First-principles data

the reaction CCCHC(C)O* → CHCC* + CCO* on Al/Cu-terminated η2-CuAl(001) (axes b < c < a) by harmonic transition-state theory on optB88-vdW//rev-vdW-DF2 (remark: the same calculation in rev-vdW-DF2 missed its lab check on barriers; the surface itself rearranges; a much lower path may exist) => log10 k_fwd (s⁻¹) at 200 °C -1.4, log10 k_fwd (s⁻¹) at 300 °C 1.4, log10 k_fwd (s⁻¹) at 400 °C 3.3
Ce-doped BaTiO3 perovskite (1 Ce replacing Ti per 8 f.u.), fully relaxed, space group R3m by r²SCAN+rVV10 (remark: not checked against measurements) => average Ba bond length 2.871 Å, shortest nearest-neighbour bond length at Ba sites 2.752 Å, Ba effective coordination number 11.7, maximum displacement d_max of Ba from its ideal site 0.19 Å, average Ti bond length 1.917 Å, shortest nearest-neighbour bond length at Ti sites 1.837 Å
monoclinic HfO2, Ti-on-Hf substitution complexed with an O vacancy, 3-fold Hf-coordinated O site, mean distance 2.08 Å, total magnetic moment 2 μB for q = 0 and 1 μB for q = -1, metastable configuration for q = -1 by r²SCAN (remark: the spin is unsure; the host also self-traps holes; such barriers missed their lab check, and real ones can be far lower) => classical hole-capture energy barrier from the crossing of the configuration-coordinate curves, initial charge -1 2.11 eV, Marcus hole-capture barrier, q = -1 2.34 eV
H in-diffusion at Si/Ti-terminated Ti5Si3(0001), H at 2.1 at./nm², from its strongest binding site on the surface to its strongest within 2.15 Å below it, uncorrected for tunneling by rev-vdW-DF2 + harmonic transition-state theory (remark: not checked against measurements) => log₁₀(k/s⁻¹) at 200 °C 5.1, log₁₀(k/s⁻¹) at 300 °C 6.5, log₁₀(k/s⁻¹) at 400 °C 7.6
Sn in place of one Si atom 2.7 Å below the Si-terminated hexagonal MoSi2(10-11) surface by RPBE on rescaled rev-vdW-DF2 geometries (remark: the same calculation in rev-vdW-DF2 missed its lab check on pure metals) => Sn-for-Si substitution energy vs. α-Sn(s) and Si(s) 1.98 eV, segregation energy E_seg with respect to the same type of site at a depth of 4.5 Å (negative if this site is favoured) -0.18 eV
non-crystalline In–Ga–Zn oxide with [In]:[Ga]:[Zn] = 1:2:1, O atom (bonded to 2 Ga and 1 Zn; 2.90 Å from the defect) at an O vacancy holding one H (charge -1; as H on metal; the missing O was bonded to 1 In, 1 Ga and 1 Zn; nearest metals Zn at 1.7 Å, Ga at 1.9 Å, In at 2.6 Å, Ga at 3.0 Å and Ga at 3.4 Å) by r²SCAN (remark: such values missed their lab check; a learned potential made the glass; it may ionize in a larger cell; metals trap two of the electrons, and in HSE06 such forms are almost never as stable as charge +1) => C_Q (e²qQ/h) of ¹⁷O 5.33 MHz, EFG asymmetry parameter η 0.04
RuAl (CsCl prototype), Σ3 (111)[1-10] symmetric tilt grain boundary, Ag on Ru site, one impurity atom per 0.62 nm² by GGA-PBEsol (remark: not checked against measurements) => energy change on moving the solute from a substitutional site in bulk RuAl to the most stable segregation site 0.24 eV
Ti-N scission by HCl at an oxidized Ti nitride surface (aqueous, cluster model Ti(OH)3-NHTi(OH)3), explicit solvation by 3 extra waters, 1 molar etchant in preassociated form, bond from metal to entering group formed first by ωB97M-V/C-PCM//B3LYP-D4 (remark: this method missed its lab check; rough, as its top isn't a saddle; the metal has fewer neighbors than in many solids, so may react far more easily than its film; the metal may hold too few waters; ωB97M-V's barriers on metals are below measured ones; forms with a further bridge, which can be much lower, were left out) => Gibbs free energy of activation ΔG‡ at 25 °C for the greatest climb from the reactants or any previously reached minimum 25.1 kJ/mol, per-bond log10 TST rate (rate in s⁻¹) for 1 M preassociated etchant at T = 25 °C 8.4
aqueous-phase hydrolysis of the W-O linkage by H3O⁺ in the WO2(OH)-OWO2OH cluster representing WO3, hydrolysis reaction, 4 additional explicit waters, etchant concentration 1 mol/L by ωB97M-V/SMD//B3LYP-D4 (remark: this method missed its lab check; the vibrations don't confirm a saddle; the metal has fewer neighbors than in many solids, so may react far more easily than its film; the metal may hold too few waters; ωB97M-V's barriers on metals are below measured ones; forms with a further bridge, which can be much lower, were left out) => gas-phase electronic term ΔE‡_gas of the Gibbs energy of activation at 25 °C 16.7 kJ/mol, continuum solvation term of the activation Gibbs energy ΔG‡ at 25 °C 30.1 kJ/mol, zero-point energy contribution to the Gibbs free energy of activation at 25 °C -3.8 kJ/mol, thermal enthalpy contribution to ΔG‡ at 25 °C -1.0 kJ/mol, −TΔS‡ at 25 °C 0.3 kJ/mol
the reaction CHC* → C2* + H* on Sc/Si-terminated ScSi(010) (axes c < a < b) by rev-vdW-DF2 => stretched C-H bond length in the TS geometry (bond breaking) 1.62 Å, imaginary frequency of the transition state (magnitude, rigid slab) 860 cm^-1, total net Bader charge of the adsorbed species in the TS geometry -2.29 e, zero-point energy contribution to the forward activation barrier -0.13 eV
reaction Ir(EtCp)(chd)* + O* → Ir(cyclo[C(CHCH3)CHCHCHCH])(chd)* + OH* on Ir(111), chd: 1,3-cyclohexadiene by harmonic transition-state theory on RPBE//rev-vdW-DF2 (remark: an adsorbate's ring lies on the surface, and has nearly left its metal) => base-10 logarithm of the per-site reverse rate constant in s⁻¹ at 300 °C and unit coverages -3.8
bare buckled-dimer Si(100)-p(2×2) surface, band of the torsion of CH3 bonded to N (mixed with the motion of the slab's own bonds; 3 modes per cell) at the reacting site after the step HfCp(NMe2)3 → Hf(C5H5)(NMe2)2* + NMe2*, 1.2 nm² surface cell by r²SCAN+rVV10 (remark: the product may have lower forms; less sure, as it couples to atoms that were held) => mean harmonic wavenumber weighted by IR intensity 360 cm^-1, harmonic wavenumber with deuterium substituted for hydrogen 294 cm^-1
In-Ga-O in the amorphous phase (In:Ga at. ratio 1:2), H on metal at interstitial H (charge -1) by r²SCAN (remark: such values missed their lab check, which had only other elements; a learned potential made the glass; some sites include a lasting rearrangement of the glass; most sites probably have a lower form) => ²H NQCC magnitude abs(C_Q), averaged over the 6 sites where it is bonded to 2 In 0.060 MHz, average absolute quadrupolar coupling constant C_Q of H-2, 3 sites bonded to 2 In and 1 Ga 0.042 MHz, average absolute quadrupolar coupling constant C_Q of H-2, 10 sites bonded to 1 In and 1 Ga 0.059 MHz
SiO2(101) (α-cristobalite, 4.9 single silanols/nm²), band of the Si-O stretch of OH bonded to Si (mixed with the motion of the slab's own bonds; bend of OH bonded to Si; 7 modes per cell) at the reacting site after the step Sn-O-H* + HfCl4 → Sn-O-HfCl3* + HCl (earlier: SnCl4 binds at O-H and loses Cl as HCl, then H2O replaces the grafted group's Cl with OH, releasing HCl (three times)), 1.6 nm² surface cell by GGA-PBEsol (remark: not checked against measurements; the product may have lower forms) => surface-normal component of the infrared intensity per cell 210 km/mol
In-Ga-O in the amorphous phase (In:Ga at. ratio 2:1), O atom (neighbours Ga at 2.03 Å (which has 5 O), In at 2.08 Å (4 O), In at 2.14 Å (6 O); 2.39 Å from the defect) at an O vacancy (charge +2; the missing O was bonded to 4 In; nearest metals In at 2.2 Å, In at 2.4 Å, In at 2.6 Å, In at 2.7 Å and In at 3.5 Å) by r²SCAN (remark: not checked against measurements; a learned potential made the glass; without the cell's charged background, about 0.2 eV higher per unit of positive charge; with the core hole its sign may differ) => O 1s BE shift (initial state only) vs. mean O BE of the defect-free film -0.04 eV, initial-state O 1s core-level binding energy shift relative to the same atom in the defect-free structure 0.74 eV
H elimination from the cod ligand, Cu(hfac)(cod)* → Cu(cyclo[CH2CH2CHCHCH2CHCHCH])(hfac)* + H*, on Al-terminated θ-CuAl2(001) at a CH3 precoverage of 3.8 nm⁻², 1.83 nm² cell, cod: 1,5-cyclooctadiene, hfac: hexafluoroacetylacetonate by optB88-vdW//rev-vdW-DF2 (remark: the same calculation in rev-vdW-DF2 missed its lab check on clean surfaces' barriers; the surface itself rearranges; the search may have missed a lower arrangement of the layer) => transition-state energy relative to the gas-phase reactant -2.06 eV
cubic Cu (space group Fm-3m), shear plane (001), shear direction [110], remaining stresses zero by GGA-PBEsol (remark: past the first instability in r2SCAN) => Cauchy shear stress τ under 14% shear deformation 9.46 GPa
trigonal Ta2C (space group P-3m1), vacancy-mediated migration of Cr, Ta sublattice, paired with V_Ta, rich limits at the elemental references or the onset of spontaneous vacancy formation, other compounds not considered by r²SCAN (remark: this method missed its lab check; diffusion in real samples may be far faster) => activation energy of diffusion with equilibrium vacancies, Ta-rich 8.42 eV, activation energy of diffusion with equilibrium vacancies, C-rich 7.32 eV
(111) crystal plane of beta-phase PbF2, as a surface, reaction Pb(OCH3)* + F* + Si(CH3)3(OCH3)(g) → Pb(OCH3)2* + SiF(CH3)3(g) at a top Pb atom (originally bonded to 7 F), 1.35 nm² supercell by RPBE//r²SCAN+rVV10 (remark: not checked against measurements; may include a rearrangement of the surface) => reaction energy of the ligand's uptake 0.19 eV
non-crystalline In–Ga–Zn oxide with [In]:[Ga]:[Zn] = 2:3:1, O atom (bonded to 1 In and 2 Ga; 3.21 Å from the defect) at an O vacancy with one H 2.6 Å away (charge -1; as H on metal; the missing O was bonded to 3 In; the metals nearest to the vacant site are In at 1.5 Å, In at 2.0 Å, In at 2.3 Å, Ga at 3.1 Å and Zn at 3.2 Å) by HSE06 on r²SCAN geometries (remark: such values missed their lab check; a learned potential made the glass; metals trap two of the electrons, and in HSE06 such forms are almost never as stable as charge +1) => C_Q (e²qQ/h) of ¹⁷O 6.09 MHz
non-crystalline In–Ga–Zn oxide with [In]:[Ga]:[Zn] = 3:2:1, O atom (bonded to 2 In and 1 Ga; 3.51 Å from the defect) at an O vacancy (charge +2; the missing O was bonded to 2 In, 1 Ga and 1 Zn; nearest metals In at 2.3 Å, In at 2.3 Å, Ga at 2.3 Å, Zn at 2.4 Å and Ga at 3.6 Å) by r²SCAN (remark: such values missed their lab check; a learned potential made the glass; includes a lasting rearrangement of the glass) => C_Q (e²qQ/h) of ¹⁷O 4.66 MHz, EFG asymmetry parameter η 0.17
reaction MeCpH* → (MeCp)* + H* on Hf/N-terminated HfN(100), MeCpH: 1-methylcyclopentadiene by rev-vdW-DF2 => stretched C-H bond length in the TS geometry (bond breaking) 1.57 Å, imaginary frequency of the transition state (magnitude, rigid slab) 834 cm^-1, total net Bader charge of the adsorbed species in the TS geometry -1.12 e, zero-point energy contribution to the forward activation barrier -0.14 eV
diffusion of the interstitial B in bulk MnP-type NiSi by GGA-PBEsol (remark: not checked against measurements) => migration energy barrier 1.00 eV
RhCl3 adsorbed on Al/Rh-terminated RhAl(110) precovered with 3.0 CH3CH(CH2)CH3 per nm², 1.01 nm² cell by rev-vdW-DF2 (remark: the layer rearranges into a higher form than its reference, and a lower one may exist; an adsorbed state may be short-lived; it may split as it lands) => nearest-neighbour Rh_ads–Al_surf distance 2.46 Å, shortest Rh-Rh bond length at the adsorbate/surface interface 2.86 Å, nearest-neighbour Cl_ads–Rh_surf distance 2.40 Å, longest intra-adsorbate Rh-Cl bond length 2.39 Å